Q: What does LAK + Landauer transport give for interstitial C at the asymmetric 53° grain boundary (12 -10 -2 3)/(-4 -6 10 13) in hcp Ru (site at rank 3 of 123 in descending stability according to a machine-learned interatomic potential, solute atoms per area 0.77 nm⁻²) (remark: the same calculation in r2SCAN missed its lab check on pure metals' clean boundaries)?
A: The segregation-induced change in GB specific resistance is -0.008 fΩ m², the RA product is 0.787 fΩ m², the mean reflection probability, electrons incident from (12 -10 -2 3) grain is 51.9 %, the mean reflection probability, electrons incident from (-4 -6 10 13) grain is 59.2 % and the Landauer conductance divided by cross-sectional area is 0.7059 ×10¹⁵ S/m².

Task: estimate the ωB97M-V//ωB97X-D3(BJ) result for gaseous ReO3(OH) (name: hydroxotrioxorhenium).
Answer: Re 5d character of the added electron's orbital in the geometry-optimised anion 50 %, O 2p character of the added electron's orbital in the geometry-optimised anion 36 %, Re 6s character of the added electron's orbital in the geometry-optimised anion 6 % and rms radius of the added electron's orbital at the anion equilibrium geometry 1.6 Å

Q: What does r2SCAN+rVV10 give for one Ar atom in Si₂N₂O (amorphous) (bottleneck of a single cell, ring of 6 Si + 2 N + 4 O, center 1.97 Å from nearest unperturbed host atom, min. contact Ar–N 2.38 Å) (remark: a learned potential made the glass)?
A: The diffusion jump length λ is 5.6 Å, the largest net atomic displacement in the glass network on barrier crossing is 0.2 Å, the ΔE‡ for that one hop from the shallower to the deeper site (coarser settings) is 1.82 eV and the saddle-point energy of that single hop relative to its lower-energy endpoint (lower-precision settings) is 4.10 eV.

Q: What does transition-state theory with Eckart tunneling on PBE0-D3(BJ)//ωB97X-D3(BJ) give for the gas-phase addition MoO2(acac)2 + H2 → MoH(O)(acac)2(OH) (acac: acetylacetonate) (remark: not checked against measurements; may be far slower at low pressure)?
A: The log10 of the bimolecular rate constant in cm³/(molecule·s) at 100 °C (high-pressure limit) is -40.3, the log10 of the bimolecular rate constant in cm³/(molecule·s) at 200 °C (high-pressure limit) is -34.7, the log10 of the bimolecular rate constant in cm³/(molecule·s) at 300 °C (high-pressure limit) is -30.9 and the log10 of the bimolecular rate constant in cm³/(molecule·s) at 400 °C (high-pressure limit) is -28.2.

Task: estimate the PBEsol ΔSCF on r2SCAN+rVV10 geometries result for an O atom (in ClMoO2; bonded to Mo, and to La of the surface; one of 2 alike) of the adsorbed product of the step MoO2Cl2 → MoO2Cl* + Cl* on La₂O₃(0001) (hexagonal phase, clean surface) (surface coverage 0.83 nm⁻²) (remark: its lab check passed, but had no case like this; the product may have lower forms; a little less sure, as it converged slowly).
Answer: O 1s XPS binding energy referred to the vacuum level of the surface before adsorption and calibrated to a single measured peak 534.45 eV

Task: estimate the optB88-vdW//rev-vdW-DF2 result for Al(CH3CH(CH2)CH3)2(N(CH3)2) adsorbed on Al-terminated Al3Ti(110) (remark: the same calculation in rev-vdW-DF2 missed its lab check).
Answer: E_ad (negative = bound) -1.96 eV and formation energy relative to Al(s), CH₄(g), NH₃(g) and H₂(g) 4.50 eV

Task: estimate the r2SCAN meta-GGA result for Si-for-Al substitution at the Σ7 (321)[1̄11] STGB of CsCl-type NiAl (substituted for Al where the boundary is most open, one solute atom per 0.92 nm² of grain boundary) (remark: not checked against measurements).
Answer: solute segregation energy, referenced to a substitutional site in bulk NiAl (negative values favour segregation) 0.09 eV

Q: What does LAK give for tetragonal potassium niobium oxide KNb₄O₆ (#123) (at the r2SCAN equilibrium geometry)?
A: The ballistic conductance per unit area across the (001) plane is 0.321 ×10¹⁵ S/m², the ballistic conductance per unit area across the (100) plane is 0.350 ×10¹⁵ S/m², the ballistic conductance per unit area across the (110) plane is 0.303 ×10¹⁵ S/m², the ballistic conductance per unit area across the (101) plane is 0.371 ×10¹⁵ S/m² and the ballistic conductance per unit area across the (111) plane is 0.335 ×10¹⁵ S/m².

Task: estimate the CCSD(T)//ωB97X-D3(BJ) result for dissociative ionization of gas-phase ZrCl₂I by electron impact to give ZrClI⁺ + Cl + 2e⁻ (remark: not checked against measurements).
Answer: thermochemical threshold at 0 K 12.36 eV

Task: estimate the PBE0-D3(BJ) result for the gas-phase reaction TiMe4 + H2O → TiMe3(OH) + CH4 (remark: not checked against measurements).
Answer: ΔrH(298 K) -173.3 kJ/mol and entropy of reaction at 298 K and 1 bar 14 J/(mol K)

Task: estimate the scalar-relativistic r2SCAN result for a neutral W atom interacting with a neutral Pb atom in vacuum (pair energy minus the sum of the isolated-atom energies, lowest state found) (remark: not checked against measurements; lacks spin-orbit coupling, which matters here).
Answer: interaction energy ΔE_int at 2 Å 3.359 eV, interaction energy ΔE_int at 2.2 Å 0.136 eV, interaction energy ΔE_int at 2.4 Å -1.391 eV and interaction energy ΔE_int at 2.6 Å -1.900 eV

Q: What does RPBE//rev-vdW-DF2 give for the reaction Mo(PhEt)2(g) + 22 CH3CH(CH3)OH(g) → Mo(s) + 22 CH3C(CH3)O(g) + 16 CH4(g) (PhEt: ethylbenzene) (remark: this method missed its lab check, putting depositions too far uphill)?
A: The reaction energy from total electronic energies is -5.85 eV, the ΔG_rxn (200 °C, each gas at 1 bar) is -20.45 eV, the ΔG_rxn (300 °C, each gas at 1 bar) is -23.04 eV and the ΔG_rxn (400 °C, each gas at 1 bar) is -25.61 eV.

Q: What does ωB97M-V//ωB97X-D3(BJ) give for gaseous IrFCl (name: chlorofluoroiridium)?
A: The Ir 5d character of the added electron's orbital in the geometry-optimised anion is 97 % and the rms radius of the added electron's orbital at the anion equilibrium geometry is 1.1 Å.

Task: estimate the DD-RSH-CAM result for a Ta dopant on a Ga site (Ta(Ga)) in monoclinic gallium aluminum nitride GaAl₇N₈ (#8) (atomically ordered alloy) (remark: spin-orbit coupling matters here, and is left out; less sure for a partly filled d or f shell).
Answer: E(+1/+2) - E_VBM 3.82 eV, E_CBM - E(+1/+2) 2.17 eV, E(0/+1) - E_VBM 4.53 eV, E_CBM - E(0/+1) 1.45 eV, E(-1/0) - E_VBM 5.71 eV and E_CBM - E(-1/0) 0.27 eV

Q: What does r2SCAN meta-GGA give for O_i in a-In-Ga-Zn-O (In:Ga:Zn = 2:1:2) (site where the defect of charge 0 relaxes into a peroxide species, one O with Ga and In neighbors at 1.98 and 2.24 Å, its partner with Zn neighbors at 1.95 and 1.99 Å) (remark: a learned potential made the glass; not checked against measurements, and a related check on crystals missed; the RPA puts such levels lower in energy; one site in one model)?
A: The E_CBM - E(-2/0) is 0.68 eV.

Task: estimate the TASK on r2SCAN geometries result for GaAs (F-43m) with Zn replacing 3.7% of the Ga atoms (8.1×10²⁰ cm⁻³) (periodic neutral impurities, r2SCAN lattice of the undoped host, spin-orbit coupling neglected) (remark: not checked against measurements).
Answer: ε_v − ε_F 0.259 eV and depth of the Fermi level below the CBM 1.763 eV

Task: estimate the HSE06 (partly with r2SCAN force constants) + T-matrix and Boltzmann transport result for a Ge dopant on an As site (Ge(As)) in zincblende indium arsenide (defect charge -1, concentration 1e20 cm⁻³, carrier-phonon scattering not included) (remark: the same calculation in r2SCAN missed its lab check on dopants that give free carriers; the change in the bonds probably reaches beyond the atoms calculated).
Answer: lattice thermal conductivity at 300 K with defect scattering from the mass difference only 27.3 W/m-K

Task: estimate the r2SCAN meta-GGA result for Ta on Si's site in beta-Si3N4 (P63/m) (net spin 1 μB at charge -2 and 0 μB at charge -3).
Answer: mass-weighted structural difference ΔQ = (Σ m_i ΔR_i²)^½ between charge states -2 and -3 6.23 amu^½ Å and largest atom displacement on changing charge state, -2/-3 0.80 Å

Task: estimate the r2SCAN meta-GGA result for a self-supporting film (orientation (001), thickness 1.17 nm) of tetragonal molybdenum disilicide (#139) (slab of 9 atomic layers cleaved to leave Si 1.29 Å above the underlying Mo plane on each face, upper face carrying an ordered array of 9.7 H adatoms per nm²).
Answer: H height above the topmost atom of the film 1.49 Å and minimum distance between adsorbed H and its nearest Si neighbor 1.49 Å

Task: estimate the ωB97M-V/SMD//B3LYP-D4 result for aqueous Si-Si bond oxidation with H₂O₂ as the oxidant in the SiH₂(OH)-Si(SiH₃)₂GeH₃ cluster used to model SiGe (3 more waters included explicitly, 1 mol dm⁻³ etchant, oxidation proceeds stepwise) (remark: this method missed its lab check).
Answer: product complex (PC) electronic energy relative to infinitely separated reactants -548.1 kJ/mol

Task: estimate the HISS result for interstitial H in amorphous In-Ga oxide (In:Ga = 3:1) (180-atom sample no. 3, Fermi level at the conduction band minimum, against ½H2) (remark: a learned potential made the glass; not checked against measurements).
Answer: E_f at the most stable site (q = +1) -1.03 eV, ΔE_f(q = -1) at the lowest-energy site, with q = -1 limited to the hydride 0.80 eV and ΔE_f of OH adjacent to two trapped electrons at its lowest-energy site (q = -1) 0.33 eV

Q: What does HSE06 hybrid DFT give for the C–Ga complex (C(O)–Ga(Si)) in alpha-quartz silica (charge 0, spin 1/2, about C1 symmetry, nucleus: Si with 3 O at 1.61 to 1.62 Å and 1 C at 1.83 Å, 1.83 Å from the atom with the most spin) (remark: the isotropic part lacks core polarization)?
A: The A_iso(²⁹Si) is 47.7 MHz and the anisotropic ²⁹Si hyperfine constant b (A∥ = a + 2b) is -3.37 MHz.

Task: estimate the r2SCAN molecular dynamics result for one impact of a neutral 6.8 eV Xe atom on pristine platinum (111) surface (target at 0 K, bombarded at 45° to the normal, line of incidence 1.61 and 0.84 Å from two Pt atoms in the top surface plane) (remark: not checked against measurements; one trajectory, not a mean).
Answer: residual broken-bond count in the slab 0.00

Task: estimate the r2SCAN+rVV10 with HSE06 band edges result for Y on Mo's site in 2H-MoS2 (P63/mmc) (with the pure elements as reservoirs) (remark: not checked against measurements).
Answer: ΔH_f (E_F = E_VBM + E_g/2) 0.27 eV and stable charge state q at midgap E_F -1 e